tetragonal Fe2Ga4Sc (I4/mmm, tetragonal) by DFT (PBEsol) => lowest Γ-point phonon frequency excluding acoustic modes (imaginary reported as negative) 90.83 1/cm